Simulation summary

Rh2TaSi (Cmcm) by r²SCAN -> average Bader charge of Rh -0.98 e, average Bader charge of Ta 1.52 e, average Bader charge of Si 0.45 e
Co3Mn3Sn2O16 (Cm) by HSE06 -> calculated electronic band gap 2.70 eV
Y4IrAg3 (R-3m, No. 166) by r²SCAN -> elastic tensor component C11 125 GPa, elastic tensor component C12 66.1 GPa, elastic tensor component C13 59.4 GPa, elastic tensor component C33 140 GPa, elastic tensor component C44 28.7 GPa, elastic tensor component C14 0.3 GPa
La4PtZn3 (P4/mmm, No. 123) by r²SCAN -> calculated electronic band gap 0.00 eV
Ba2Cu5Ga4 (Fmmm, No. 69) by r²SCAN -> absorption cross section per unit volume of a small sphere in water from 400 to 700 nm 19 μm²/μm³, absorption cross section per unit volume of a small sphere in water from 700 to 1350 nm 5.2 μm²/μm³
Y6SnAs3S2 (C2/m, No. 12) by r²SCAN -> mean atoms-in-molecules (AIM) basin volume for Y 15.9 Å³, mean atoms-in-molecules (AIM) basin volume for Sn 38.7 Å³, mean atoms-in-molecules (AIM) basin volume for As 33.4 Å³, mean atoms-in-molecules (AIM) basin volume for S 29.9 Å³
Zn(NH3)2Cl (C2/c) by r²SCAN+rVV10 -> E_f -0.50 eV/atom
BaPd4Ga4 (I4/m, No. 87) by r²SCAN -> CIELAB lightness 80, a* (CIELAB colour) 2, b* coordinate in CIELAB colour space 8, C* value in CIELAB color space 9
Ba4NiO6 (R-3c, No. 167) by r²SCAN+U -> splitting of the top two valence bands 0.00 eV
Sr2Ir3AuGe4 (P-4m2, No. 115) by r²SCAN -> width of the energy range where the principal components of Re ε differ in sign 0.00 eV, average interband ε₂ between 800 and 2500 nm 45
HfRhSn (P-62m), 119Sn Mössbauer spectrum by r²SCAN -> Sn Mössbauer isomer shift with respect to CaSnO3 or SnO2 1.45 mm/s, Mössbauer quadrupole splitting of tin 0.49 mm/s, EFG tensor eigenvalue Vzz for Sn -5.20 ×10²¹ V/m², (Vxx − Vyy)/Vzz at the Sn site 0.95
KTlBr4 (Pnna, No. 52) by r²SCAN+rVV10 -> volume per atom 35.0 Å³ per atom